Simulation summary

Crystal, Space group, Method, Mixing energy relative to Zn2SnSe4 and Zn2SnS4 in the I-42m structure [meV per atom]
Zn2SnSe2S2, C2, M06-SX, 4.764